Formula & Case & Functional & Remark & Result \\
\hline
F occupying the oxygen site in underdense a-InGaZnO$_{4}$ (ρ = 5.24 g cm⁻³) & O site with bond lengths of 1.99, 2.00 Å (O–Zn) and 2.05, 2.16 Å (O–In) before defect formation, ε$_{F}$ at the CBM, μ = ½E(F$_{2}$) and ½E(O$_{2}$) & DD-PBE0 & a learned potential made the glass; not checked against measurements; one site in one model & defect formation energy E^f[X^q] for q = +1 0.00 eV \\
O vacancy near the interface of amorphous HfO$_{2}$ on one-layer WSe$_{2}$ & in a-HfO$_{2}$, 1.5 Å from interface 2, site bonded to 3 Hf, E$_{F}$ at the monolayer WSe$_{2}$ VBM, referenced to molecular O$_{2}$ & HISS & one site in one model; not checked against measurements & E^f (q = +1) 4.80 eV; E^f (q = 0) 6.77 eV \\
CH$_{3}$CHC* on Si-terminated Mo$_{5}$Si$_{3}$(110) & - & optB88-vdW//rev-vdW-DF2 & the same calculation in rev-vdW-DF2 missed its lab check & E$_{form}$ using CH$_{4}$ gas and H$_{2}$ gas as references 2.37 eV \\
Ir(111) with adsorbed BN & - & r²SCAN+rVV10//rev-vdW-DF2 & the same calculation in rev-vdW-DF2 missed its lab check & E$_{form}$ (ref. BH$_{3}$(g), NH$_{3}$(g), H$_{2}$(g)) -0.64 eV \\